DFT results

crystal  space group  theory  calculated band gap [eV]
Ba4Se3Te  Pmmm, orthorhombic  WC  1.73
GeO14Sc4Si3  P1, triclinic  HSE06  6.56